First-principles data

Formula, Symmetry, Case, Theory, Result
GaAlO3, Cm, -, r²SCAN, static dielectric constant 5.6
tetragonal Pb2Fe2OS2F2, I4/mmm, on the lattice of Ba2Fe2OS2F2, r²SCAN, mean distance to the nearest neighbour 2.420 Å; mean distance from the Pb site to its 4 nearest neighbours 2.573 Å
ZrPdTe4, P-3m1, -, PET-OMat-S (machine-learned potential), volume 28.5 Å³/atom
orthorhombic Pb2SiS4 (lead thiosilicate), Ama2, -, TASK, electron effective mass 1.02 m_e